Simulation summary

CaAuO2 (C2/m, #12), on the lattice of SrAuO2 by DFT (r2SCAN) -> lowest ω_opt(Γ) (< 0 if imaginary) 52.09 cm^-1
Ca2YS3 (P-3m1, #164), +3% uniaxial strain along [0001] by PET-OMat-S (machine-learned potential) -> lowest ω_opt(Γ) (< 0 if imaginary) 109.3 cm^-1
LaPdGa (P-6m2, #187) by DFT (PBEsol) -> lowest ω_opt(Γ) (< 0 if imaginary) 98.95 cm^-1
scandium niobate (I4_1/amd, #141) by DFT (PBEsol) -> lowest ω_opt(Γ) (< 0 if imaginary) -61.99 cm^-1
YSc3O8 (Cm, #8), +1.6% biaxial strain in the (010) plane, other dimensions held by DFT (r2SCAN) -> lowest ω_opt(Γ) (< 0 if imaginary) 148.1 cm^-1, average ε_∞ 4.326, zero-frequency electronic refractive index (directional average) 2.080
Hf2Nb2CN2 (Imm2, #44) by DFT (r2SCAN) -> lowest ω_opt(Γ) (< 0 if imaginary) 123.7 cm^-1
greenockite (cadmium sulphide), +2.25% shear strain between [0001] and [1-100] by Stillinger-Weber (force field) -> lowest ω_opt(Γ) (< 0 if imaginary) 96.28 cm^-1
magnesium hexafluorostannate (Fm-3m, #225), at 16 GPa by DFT (r2SCAN) -> lowest ω_opt(Γ) (< 0 if imaginary) -152.8 cm^-1, average ε_∞ 1.910, zero-frequency electronic refractive index (directional average) 1.382, linear birefringence (e-ray index minus o-ray index) 0.000
Mg4SnS4Te (R3m) by PET-OMat-S (machine-learned potential) -> lowest ω_opt(Γ) (< 0 if imaginary) 57.11 cm^-1
Zr2TiSe4Te2 (C2/m, #12) by r2SCAN+D3(BJ) -> lowest ω_opt(Γ) (< 0 if imaginary) 55.18 cm^-1
La3SnO (Pm-3m, #221) by AM05 -> lowest ω_opt(Γ) (< 0 if imaginary) 94.87 cm^-1
SrRu2O6 (P-31m, #162), -1.5% biaxial strain in the (0001) plane by DFT (r2SCAN) -> lowest ω_opt(Γ) (< 0 if imaginary) 105.8 cm^-1